Simulation summary

Compound; Space group; Case; Theory; Remark; Result
ZrRh₂; -; thin film exposing the (100) face, ~11 Å thick, outermost Rh replaced by Pt; HSE; doubtful: this k-mesh is coarse for a metal; work function 4.01 eV
ScCu₂InO₄; C2/m; nickel-on-copper substitution (site 2 of 3), substitution level 1/8; GGA-PBEsol; -; "net spin moment of the cell 1 μB; largest spin moment on one atom 0.836 μB"
Y₃AsSb₂; Fmmm; -; r²SCAN; -; "density of states within about 0.4 eV of the Fermi level 0.101 states/eV per atom; shear modulus (Hill average) 44.48 GPa; Young's modulus (Hill average) 109.7 GPa; Poisson's ratio (Hill average) 0.233; longitudinal speed of sound in a polycrystal 4.713 km/s; transverse speed of sound in a polycrystal 2.782 km/s"
IrGa₄Al; I4/mcm; silver-on-iridium substitution, 25% Ag doping; GGA-PBEsol; doubtful: the k-mesh, or the interpolation on it, may be too coarse; density of states within about 0.4 eV of the Fermi level 0.322 states/eV per atom
TaNi3; P63/mmc; -; r²SCAN; -; "lattice constant a 5.088 Å; lattice constant c 4.274 Å"
Ti₂ZnO(0 0 1); Cmcm; 4.1 Å thick layer; r²SCAN; -; "mean distance to the nearest neighbour 2.204 Å; distance between the film's outermost nuclei 2.561 Å; shortest distance between two atoms 2.083 Å"
WAs4; C2/c; -; r²SCAN; -; density of states within about 0.4 eV of the Fermi level 0.242 states/eV per atom
KMnTe₂(1 0 0); I4̄m2; 4.3 Å thick layer; GGA-PBEsol; -; work function 4.56 eV
K₂Au₄AsPSe₈; P222; -; HSE; -; median energy of the optical transitions 5.301 eV
LaOs₂GaCuC; P4mm; -; HSEsol+SOC; -; calculated band gap 0.00 eV
YHf₂Ni₉; C2/m; neutral hafnium on the nickel site (site 3 of 3), 36-atom cell, μi = μi(pure element); HSE; doubtful: it includes the strain energy of another functional's geometry; defect formation energy 0.64 eV
Hf₂ZrTi₂S₁₀; C2/m; 2D slab, 1 layer thick; SevenNet-0+D3(BJ) (machine-learned potential); -; cleavage energy 0.45 J/m²
Mg6Pt5Ag; P2/m; (001) surface, 6.8 Å film; BLYP; -; work function 3.60 eV
TaN; I4₁md; sulfur-on-nitrogen substitution, substitution level 1/18; optPBE-vdW; doubtful: it includes the strain energy of another functional's geometry; substitution energy 2.93 eV
Ni2SiO4; Fd-3m; Re substituting for Si, 1 in 8; r2SCAN+rVV10; doubtful; "net spin moment of the cell 29 μB; largest spin moment on one atom 1.682 μB"
Fe₄CoSi; -; thin film exposing the (101) face, ca. 11 Å thick, in the ordered crystal's own setting, outermost Fe sites occupied by Ni; HSE; -; net moment 1.76 μB per atom
La₄Fe₂AlGaC₂; I4/mmm; -; MACE-MPA-0 (machine-learned potential); -; volume 21.2 Å³ per atom
SrGaSb(1 1 0); Pnma; 8.3 Å thick layer; HSE; doubtful: it includes the strain energy of another functional's geometry; surface energy 0.58 J/m²
TiCuGeSi(1 0 0); P4/nmm; 5.4 Å thick layer; CHGNet 0.3.0 (machine-learned potential); -; surface energy 1.09 J/m²
CuPtF₆; P1̄; -; HSE; -; "calculated gap between filled and empty levels 3.493 eV; largest spin moment on one atom 0.857 μB"
CsCdBrCl₂; P4/mmm; -; PET-OMAD-S (machine-learned potential); -; volume 29.8 Å³ per atom
Ba₂SrAg(0 1 0); Pnma; 5.5 Å thick layer; BLYP; -; work function 0.25 eV
La₂Ni₃Si₂(1 0 0); C2/m; 9.5 Å thick layer; HSE; doubtful: it includes the strain energy of another functional's geometry; surface energy 1.16 J/m²
MgHgSn₂P₄; I4̄; bismuth-on-tin substitution (site 2 of 2), substitution level 1/8; r²SCAN; -; "lattice constant a 5.934 Å; lattice constant c 11.62 Å; mean distance from the doped site to its 4 nearest neighbours 2.686 Å; change in volume per atom 1.455 %"